cubic CdF2 (110) on tetragonal BaSrTi2O6 (100) [perovskite (110)]
functional: r2SCAN+rVV10 with HSE06 band edges
valence band discontinuity ΔEv (positive if higher in CdF2): -3.00 eV
conduction band discontinuity ΔEc (positive if higher in CdF2): -1.08 eV

cubic NaF (100) on cubic Ge (100)
functional: r2SCAN+rVV10 with HSE06 band edges
valence band discontinuity ΔEv (positive if higher in NaF): -5.26 eV
conduction band discontinuity ΔEc (positive if higher in NaF): 2.90 eV